Simulation summary

MACE-MPA-0 (machine-learned potential) run on Ti2Co2In (#127) finished: formation energy = -0.33 eV/atom
HSE06 run on Hf3Zr3PtSb2 (#189) (remark: doubtful: it includes the strain energy of another functional's geometry) finished: formation energy = -0.84 eV/atom